r2SCAN meta-GGA gives vanadium oxydifluoride (space group Fdd2) a net moment of 0.25 μB/atom.
HSEsol predicts that cubic perovskite cesium cadmium bromide (space group Pm-3m) has a net moment of 0.00 μB/atom.